Calculated properties

Within r²SCAN, Mg4Rh8AlSi3 (Pm-3m) is found to have a formation energy of -0.85 eV/atom.
Ta2W5 (R-3m) was studied in MACE-MPA-0 (machine-learned potential), where its formation energy equals -0.10 eV/atom.
LaAgSeTe (P2_1/c) was studied in r²SCAN, where its formation energy equals -1.42 eV/atom.
La2Pt2GaGe5 (Amm2) was studied in WC (remark: doubtful: it includes the strain energy of another functional's geometry), where its formation energy equals -0.78 eV/atom.
Within PBEsol+SOC, SiSn (Pnnm) (remark: doubtful: it includes the strain energy of another functional's geometry) is found to have a formation energy of 0.12 eV/atom.
Within SCAN, K2PdTe2 (Immm) (remark: doubtful: it includes the strain energy of another functional's geometry) is found to have a formation energy of -0.93 eV/atom.
Within LDA, Mg6TiO8 (Fm-3m) (remark: doubtful: it includes the strain energy of another functional's geometry) is found to have a formation energy of -2.95 eV/atom.
Within TM, MgZn2Al2 (I4/mmm) (remark: doubtful: it includes the strain energy of another functional's geometry) is found to have a formation energy of 0.04 eV/atom.
Within vdW-DF3-opt1, Ca4Pd2Au (R-3m) (remark: doubtful: it includes the strain energy of another functional's geometry) is found to have a formation energy of -0.67 eV/atom.
Within GGA-PBEsol, Be2SnPbPAs3 (P1) is found to have a formation energy of -0.09 eV/atom.
Within vdW-DF, CuAl2-type In2Cu is found to have a formation energy of 0.06 eV/atom.
Cd3S2Se (Fdd2) was studied in SevenNet-0 (machine-learned potential), where its formation energy equals -0.63 eV/atom.
Ti3SiO (Cmcm) was studied in LDA (remark: doubtful: it includes the strain energy of another functional's geometry), where its formation energy equals -1.75 eV/atom.
Ca3ZnTa4N4O8 (P-42m) was studied in GGA-PBEsol, where its formation energy equals -2.17 eV/atom.
Within HSE, Tl2MnCl2Br4 (I4/mmm) is found to have a formation energy of -0.92 eV/atom.
Within r²SCAN, Ga2GeTe (I-42d) is found to have a formation energy of -0.24 eV/atom.
Within GGA-PBEsol, Ti3Ni (Cmcm) is found to have a formation energy of -0.17 eV/atom.
Cu4Ge2Se5S (P1) was studied in HSE, where its formation energy equals -0.36 eV/atom.
ScZr2P (Cmcm) was studied in HSE (remark: doubtful: it includes the strain energy of another functional's geometry), where its formation energy equals -0.92 eV/atom.
Pt2Cu3 (P4/mmm) was studied in r²SCAN, where its formation energy equals -0.13 eV/atom.
BaS6 (C2/c) was studied in LDA, where its formation energy equals -0.78 eV/atom.
Within PET-OMat-S (machine-learned potential), La2Ni2AsP (P-6m2) is found to have a formation energy of -1.13 eV/atom.
Within GGA-PBEsol, Au2In2BiSb (P-4m2) is found to have a formation energy of -0.11 eV/atom.
Sr3Pb5O8 (Cm) was studied in rev-vdW-DF2, where its formation energy equals -1.87 eV/atom.
Within PET-OMat-S (machine-learned potential), MnCo8 (I4/mmm) is found to have a formation energy of 0.04 eV/atom.
ZrTaPtGe2 (Cm) was studied in HSE, where its formation energy equals -0.69 eV/atom.
Within GGA-PBEsol, W6Nb3Mo3Pt4 (Fmm2) is found to have a formation energy of -0.09 eV/atom.
Sr4Li4Cu3AgO8 (Pm) was studied in r²SCAN, where its formation energy equals -1.86 eV/atom.
Within r²SCAN, BaSr3O8 (Fmmm) is found to have a formation energy of -2.10 eV/atom.
A 2D slab of HfPt4S4Se6 (C2/m) (1-layer) was studied in PET-OMat-S (machine-learned potential) (remark: doubtful: it includes the strain energy of another functional's geometry), where its formation energy equals -0.60 eV/atom.
Within r2SCAN+D3(BJ)+SOC, Bi2AsSe (R-3m) (remark: doubtful: it includes the strain energy of another functional's geometry) is found to have a formation energy of -0.09 eV/atom.
Within PET-MAD-S 1.6 (machine-learned potential), ZrTiV2N4 (R3m) is found to have a formation energy of -1.55 eV/atom.